1. the gas-phase reaction WH2Cp2 → WH2Cp + Cp: a collision-limit estimate on PBE0-D3(BJ) with Lindemann falloff (remark: not checked against measurements; a ground state's spin is unsure; the products need a change of spin) log10 of the upper limit to the rate constant in s⁻¹ at 300 °C in 100 Pa of N2 -25.3
2. gas-phase reaction SiH3I → SiH3 + I: a collision-limit estimate on ωB97M(2)//PBE0-D3(BJ) with Lindemann falloff (remark: not checked against measurements) log10 of the upper limit to the rate constant in s⁻¹ at 300 °C in 100 Pa of N2 -14.6
3. gas-phase reaction Al(CH2CHCH2)(CH3)2 → Al(CH2CHCH2)(CH3) + CH3: a collision-limit estimate on ωB97M-V//PBE0-D3(BJ) with Lindemann falloff (remark: not checked against measurements) log10 of the upper limit to the rate constant in s⁻¹ at 300 °C in 100 Pa of N2 -13.6
4. gas-phase reaction TaH3Cp2 → TaH3Cp + Cp: a collision-limit estimate on ωB97M(2)//PBE0-D3(BJ) with Lindemann falloff (remark: not checked against measurements; far from the other functionals) log10 of the upper limit to the rate constant in s⁻¹ at 300 °C in 100 Pa of N2 -23.3
5. the gas-phase reaction Al(Me-amd)I2 → Al(CH3NC(CH3)NCH2)I2 + H, Me-amd: N,N'-dimethylacetamidinate: a collision-limit estimate on ωB97M-V//PBE0-D3(BJ) with Lindemann falloff (remark: not checked against measurements) log10 of the upper limit to the rate constant in s⁻¹ at 300 °C in 100 Pa of N2 -17.6
6. gas-phase reaction AlH2(CH3CH(CH3)O) → AlH(CH3CH(CH3)O) + H: a collision-limit estimate on ωB97M(2)//PBE0-D3(BJ) with Lindemann falloff (remark: not checked against measurements) log10 of the upper limit to the rate constant in s⁻¹ at 300 °C in 100 Pa of N2 -15.7
7. the gas-phase reaction Ni(CO)4 → Ni(CO)3 + CO: a collision-limit estimate on CCSD(T)//PBE0-D3(BJ) with Lindemann falloff (remark: not checked against measurements; the program warned about an electronic state) log10 of the upper limit to the rate constant in s⁻¹ at 300 °C in 100 Pa of N2 4.2
8. gas-phase reaction Al(C2H5)2(CH3) → Al(C2H5)(CH2)(CH3) + CH3: a collision-limit estimate on ωB97M-V//PBE0-D3(BJ) with Lindemann falloff (remark: not checked against measurements) log10 of the upper limit to the rate constant in s⁻¹ at 300 °C in 100 Pa of N2 -12.3
9. gas-phase reaction Zn(C2H5)Cl → ZnCl + C2H5: a collision-limit estimate on ωB97M(2)//PBE0-D3(BJ) with Lindemann falloff (remark: not checked against measurements) log10 of the upper limit to the rate constant in s⁻¹ at 300 °C in 100 Pa of N2 -8.8
10. gas-phase reaction cyclo[C(CH2CH3)CH2CH2CH2CH] → cyclo[C(CH2)CH2CH2CH2CH] + CH3: a collision-limit estimate on ωB97M-V//PBE0-D3(BJ) with Lindemann falloff (remark: not checked against measurements) log10 of the upper limit to the rate constant in s⁻¹ at 300 °C in 100 Pa of N2 -9.8
11. gas-phase reaction CH3NNH → CH3NN + H: a collision-limit estimate on ωB97M-V//PBE0-D3(BJ) with Lindemann falloff (remark: not checked against measurements) log10 of the upper limit to the rate constant in s⁻¹ at 300 °C in 100 Pa of N2 -9.9
12. gas-phase reaction CH2NCCH → CHCNCH + H: a collision-limit estimate on CCSD(T)//PBE0-D3(BJ) with Lindemann falloff (remark: not checked against measurements) log10 of the upper limit to the rate constant in s⁻¹ at 300 °C in 100 Pa of N2 -21.2
13. the gas-phase reaction ZrCp2Cl2 → ZrCpCl2 + Cp: a collision-limit estimate on ωB97M-V//PBE0-D3(BJ) with Lindemann falloff (remark: not checked against measurements) log10 of the upper limit to the rate constant in s⁻¹ at 300 °C in 100 Pa of N2 -12.6
14. gas-phase reaction AlH(N(CH3)2)2 → Al(N(CH3)2)2 + H: a collision-limit estimate on ωB97M-V//PBE0-D3(BJ) with Lindemann falloff (remark: not checked against measurements) log10 of the upper limit to the rate constant in s⁻¹ at 300 °C in 100 Pa of N2 -17.5
15. gas-phase reaction Al(CH3CH2CH2CH2)(CH3)2 → Al(CH3CH2CH2CH2)(CH3) + CH3: a collision-limit estimate on r2SCAN-D4//PBE0-D3(BJ) with Lindemann falloff (remark: not checked against measurements) log10 of the upper limit to the rate constant in s⁻¹ at 300 °C in 100 Pa of N2 -11.0
16. the gas-phase reaction SiHCl3 → SiCl3 + H: a collision-limit estimate on CCSD(T)//PBE0-D3(BJ) with Lindemann falloff (remark: not checked against measurements) log10 of the upper limit to the rate constant in s⁻¹ at 300 °C in 100 Pa of N2 -19.6